Computed values

BaAu2Ga2 (space group I4/mmm), +1.5% uniaxial strain along [001]
functional: HSE12
remark: without LO-TO splitting
highest zone-center phonon: 161 cm-1

D03 Fe3Ga (space group Fm-3m), +6.75% shear strain between [001] and [110]
functional: GGA-PBEsol
remark: without LO-TO splitting
highest zone-center phonon: 322 cm-1

SrHfNb2O8 (space group P-3m1, trigonal), same cell size and shape as SrHfV2O8
functional: r²SCAN
remark: without LO-TO splitting
highest zone-center phonon: 1043 cm-1

LiICl2 (space group P63/mmc)
functional: r²SCAN
remark: without LO-TO splitting
highest zone-center phonon: 298 cm-1